Calculated properties

## Cs2K2IrO4 (C2/m)
DFT-HSE06 results
calculated direct band gap: 2.40 eV

## V6Mo (C2/m)
DFT-r2SCAN results
formation energy from the elements: -0.05 eV per atom

## LiCeIrH6 (F-43m)
DFT-r2SCAN results
formation energy from the elements: -0.55 eV per atom

## La3CeO4Cl4 (Pmm2)
r2SCAN+U results
occupation n_4f per Ce atom: 1.2
normalized first moment of the occupied Ce 4f projected density of states about the VBM: -0.38 eV
occupation n_2p per O atom: 4.7
normalized first moment of the occupied O 2p projected density of states about the VBM: -3.75 eV
occupation n_3p per Cl atom: 5.4
normalized first moment of the occupied Cl 3p projected density of states about the VBM: -4.50 eV

## Sr2Pt6GaB (R-3m)
DFT-r2SCAN results
L* (CIELAB colour): 80
redness (a*): 2
b* value: 3
CIELAB chroma C*: 4

## SrBiSe3 (C2/m)
r2SCAN+rVV10 results
mean Bader charge on strontium atoms: 1.55 e
mean Bader charge on bismuth atoms: 1.12 e
mean Bader charge on selenium atoms: -0.89 e

## C19H12N2O2S (P-1)
r2SCAN+rVV10 shifted to the HSE06 gap results
calculated absorption onset energy minus bandgap: 0.01 eV
photon energy hν at the 10 per micron onset of direct absorption: 2.44 eV
α at 589 nm (direct transitions only): 0.00 per μm
maximum theoretical PV efficiency for a 0.5-micrometer-thick absorber (direct absorption only): 13.8 %

## Sr2SnS3 (Immm)
r2SCAN+rVV10 results
∂E_g/∂p: -36.4 meV/GPa
calculated bandgap volume deformation potential α_V: 2.05 eV
calculated dE_g^dir/d ln V: 1.50 eV
hydrostatic bulk modulus: 56.5 GPa

## HfIrGe (Pnma)
DFT-r2SCAN results
mean atoms-in-molecules (AIM) basin volume for Hf: 13.3 Å3
mean atoms-in-molecules (AIM) basin volume for Ir: 20.9 Å3
mean atoms-in-molecules (AIM) basin volume for Ge: 15.1 Å3

## Au2AgAl (P4/mmm)
DFT-r2SCAN results
stiffness coefficient c11: 151 GPa
stiffness coefficient c12: 126 GPa
stiffness coefficient c13: 120 GPa
stiffness coefficient c33: 147 GPa
stiffness coefficient c44: 54.0 GPa
stiffness coefficient c66: 43.8 GPa

## Rb6TeO6 (R-3)
DFT-r2SCAN results
bulk modulus K: 24 GPa

## PdPt2In4 (R-3m)
DFT-r2SCAN results
formation energy from the elements: -0.53 eV per atom

## La2Au2Si3 (Cmcm)
DFT-r2SCAN results
reflectance (λ = 450 nm): 54 %
reflectance (λ = 550 nm): 52 %
reflectance (λ = 633 nm): 55 %
reflectance (λ = 650 nm): 55 %

## Ag3MoCl8 (C222)
r2SCAN+U+rVV10 results
net spin moment: 0.14 μB per atom

## Fe3(HPO4)4·4H2O (P21/c)
r2SCAN+U results
occupation n_2p per O atom: 5.1
normalized first moment of the occupied O 2p projected density of states about the VBM: -4.70 eV

## ErWO4Br (P-1)
DFT-r2SCAN results
stiffness coefficient c45: 1.7 GPa
stiffness coefficient c46: 2.0 GPa
stiffness coefficient c56: 4.5 GPa

## Tl3LaO6 (P21/m)
r2SCAN shifted to the HSE06 gap results
calculated absorption onset energy minus bandgap: 0.22 eV
photon energy hν at the 10 per micron onset of direct absorption: 2.56 eV
α at 589 nm (direct transitions only): 4.5 per μm
maximum theoretical PV efficiency for a 0.5-micrometer-thick absorber (direct absorption only): 24.7 %

## CaPdAg (Imma)
DFT-r2SCAN results
occupation n_4d per Pd atom: 9.6
occupied Pd 4d band center relative to the Fermi level: -2.72 eV
occupation n_4d per Ag atom: 9.9
occupied Ag 4d band center relative to the Fermi level: -5.15 eV

## Pd2ZnAl (P4/mmm)
DFT-r2SCAN results
orbital-resolved DOS at E_F for Pd 4d (eV⁻¹ per Pd atom): 0.23
orbital-resolved DOS at E_F for Zn 3d (eV⁻¹ per Zn atom): 0.007
orbital-resolved DOS at E_F for Al 3p (eV⁻¹ per Al atom): 0.35

## Li2NpHfO6 (P21/c)
DFT-r2SCAN results
shortest Li–O distance: 1.97 Å
shortest Np–O distance: 2.05 Å
shortest Hf–O distance: 2.08 Å

## Ir6GaAl5 (Cmmm)
DFT-r2SCAN results
orbital-resolved DOS at E_F for Ir 5d (eV⁻¹ per Ir atom): 0.30
orbital-resolved DOS at E_F for Ga 4s (eV⁻¹ per Ga atom): 0.003
orbital-resolved DOS at E_F for Ga 4p (eV⁻¹ per Ga atom): 0.069
orbital-resolved DOS at E_F for Al 3p (eV⁻¹ per Al atom): 0.064

## Y5Rh4Cu (P4/mmm)
DFT-r2SCAN results
reflectance (λ = 450 nm): 35 %
reflectance (λ = 550 nm): 43 %
reflectance (λ = 633 nm): 58 %
reflectance (λ = 650 nm): 60 %

## Y6Ag2Al (Immm)
DFT-r2SCAN results
mean Bader charge on yttrium atoms: 1.07 e
mean Bader charge on silver atoms: -1.98 e
mean Bader charge on aluminum atoms: -2.48 e

## Nb3Co4Ga2 (P-3m1)
DFT-r2SCAN results
formation energy from the elements: -0.22 eV per atom

## CsHf2Br9 (P2/c)
r2SCAN+rVV10 results
principal EFG component V_zz at the Cs site: 1.75 ×10²¹ V/m²
η of the EFG at Cs: 0.21
size of the Cs NMR quadrupolar coupling C_Q: 0.145 MHz
frequency of the uppermost Cs NQR line: 0.031 MHz
principal EFG component V_zz at the Hf site: 4.37 ×10²¹ V/m²
η of the EFG at Hf: 0.49

## Hf2Ag3In2 (C2/m)
DFT-r2SCAN results
imaginary part of the dielectric constant due to interband transitions at 0.5 eV: 56
imaginary part of the dielectric constant due to interband transitions at 0.75 eV: 48
imaginary part of the dielectric constant due to interband transitions at 1 eV: 34
imaginary part of the dielectric constant due to interband transitions at 1.25 eV: 30
imaginary part of the dielectric constant due to interband transitions at 1.5 eV: 28
imaginary part of the dielectric constant due to interband transitions at 2 eV: 21

## Ti3InN (Cmcm)
DFT-r2SCAN results
bulk modulus K: 141 GPa

## Au2Zn2In (I4/mmm)
DFT-r2SCAN results
ε_1 at 633 nm: -20
imaginary dielectric function ε_2(633 nm): 22

## K(NH3)2S (C2/c)
r2SCAN+rVV10 results
ε_1 at 633 nm: 1.4
imaginary dielectric function ε_2(633 nm): 0.10

## Sr2Sn(OH)8 (P21/c)
r2SCAN+rVV10 results
mean Bader charge on strontium atoms: 1.67 e
mean Bader charge on tin atoms: 2.58 e
mean Bader charge on oxygen atoms: -1.32 e
mean Bader charge on hydrogen atoms: 0.58 e

## UZrS3 (Pnma)
DFT-r2SCAN results
shortest Zr–S distance: 2.62 Å
shortest U–S distance: 2.76 Å

## SrPdF6 (R-3)
r2SCAN shifted to the HSE06 gap results
long-wavelength refractive index: 1.76
clamped-ion dielectric permittivity ε(∞): 3.08
refractive index at 589 nm: 1.79
Δn (long-wavelength limit): 0.098
birefringence at 589 nm: 0.107
Abbe coefficient: 29